Crystal & Symmetry & Case & Theory & Result \\
\hline
K2Li3FeO4 & P21/c & - & r²SCAN+U and HSE06 & static dielectric constant ε0 9.0 \\
HP2-SiS₂ & - & - & r2SCAN meta-GGA & frequency of the strongest IR mode 462 cm^-1; maximum IR mode intensity 338 km/mol; ΣI_IR 1219 km/mol; highest polar LO phonon frequency 626 cm^-1 \\
TaOBr3 & C2/m & at 300 K & r²SCAN+rVV10 & median group velocity of heat-carrying phonons along the direction of lowest thermal conductivity 1.1 km s⁻¹; median relaxation time of heat-carrying phonons along the lowest-κ direction 9.1 ps \\
orthorhombic perovskite SrZrO₃ & #62 & - & r2SCAN meta-GGA & a-axis thermal pressure coefficient at 300 K 2.7 MPa/K; thermal pressure coefficient along the b axis at 300 K 4.3 MPa/K; c-axis thermal pressure coefficient at 300 K 4.5 MPa/K \\